WMoS4 [P-6m2], Sb substituting for Mo, 1 in 4 by r2SCAN meta-GGA (remark: doubtful) => net spin moment of the cell 0.172 μB, largest spin moment on one atom 0.043 μB
GaAlSb2 [R3m], (11-20) surface, 8.7 Å film by DFT (PBE) => electron affinity 3.86 eV